formula	symmetry	theory	volume [Å³ per atom]
TlInI₂	#166	r²SCAN+rVV10	41.4